{"compound": "MnCoNi2", "space_group": "Pmmm", "system": "(110) surface, 6.2 Å film", "method": "MEAM (force field)", "surface energy σ [J/m²]": 1.6}
{"compound": "WSSe", "system": "neutral missing Se atom (v_{Se}) in a sheet, 36-atom cell", "method": "r²SCAN", "remark": "doubtful", "electron affinity χ [eV]": 4.0}
{"compound": "BiSb3Se2Te4", "system": "neutral missing Se atom (v_{Se}) (next to 2 Bi and 4 Sb) in a sheet, 20-atom cell", "method": "GGA-PBE", "electron affinity χ [eV]": 4.1}
{"compound": "Mo3ReS5Te3", "space_group": "Pm", "method": "rev-vdW-DF2", "average volume per atom [Å³ per atom]": 21}
{"compound": "AgSe3", "space_group": "Im-3m", "method": "WC", "remark": "doubtful: it includes the strain energy of another functional's geometry", "formation energy per atom [eV per atom]": 0.0}
{"compound": "Sc2In2AlGaN6", "space_group": "Pm", "method": "GGA-PBE", "average volume per atom [Å³ per atom]": 11}
{"compound": "PbSnO2", "space_group": "P4mm", "method": "DFT-LDA", "hole effective mass (harmonic mean over directions) [mₑ]": 3.613}
{"compound": "Mn3Sn", "space_group": "P63/mmc", "system": "(0001) surface, 6.5 Å film", "method": "GGA-PBE", "surface energy σ [J/m²]": 1.5}
{"compound": "ordered Ti0.5Zr0.5Ge0.5Si1.5", "space_group": "C222", "method": "r²SCAN", "formation energy per atom [eV per atom]": -0.5}
{"compound": "ZrSnS2Se2", "space_group": "Pm", "method": "optB88-vdW", "mean density of states in a window of roughly ±0.2 eV centred on E_F [states/eV per atom]": 0.182}
{"compound": "InAlSb2", "space_group": "P-4m2", "system": "Ge substituting for Sb, 1 in 16", "method": "GGA-PBEsol", "remark": "doubtful", "substitution energy E_sub [eV]": 0.6}
{"compound": "Sr2ZrPbO6", "space_group": "P4/mbm", "method": "GGA-PBE", "remark": "doubtful", "hole effective mass (harmonic mean over directions) [mₑ]": 1.996}
{"compound": "GeBiSbTe4", "space_group": "P21/m", "system": "nanosheet, 1 layer", "method": "HSE06@PBE", "theoretical min. direct gap [eV]": 1.258, "experiment": "bulk GeBiSbTe4 (trigonal, R-3m): band gap 0.2 eV"}
{"compound": "wurtzite Si0.5Ge0.5", "space_group": "P63mc", "system": "Sb-on-Ge substitution (Sb_{Ge}), 1 in 18", "method": "r²SCAN", "unit cell dimension a [Å]": 3.931, "lattice constant c [Å]": 6.454, "average distance from the dopant site to its 4 nearest neighbors [Å]": 2.582, "per-atom volume change ΔV/V_0 [%]": 1.496}
{"compound": "InGaAlP3", "space_group": "P3m1", "system": "Cd-on-Ga substitution (Cd_{Ga}) (site 1 of 2), 1 in 6", "method": "MACE-MPA-0+D3(BJ) (machine-learned potential)", "substitution energy E_sub [eV]": 0.8}
{"compound": "Ti2Si3C5", "space_group": "P3m1", "method": "GGA-PBE", "unit cell dimension a [Å]": 3.181, "lattice constant c [Å]": 13.19}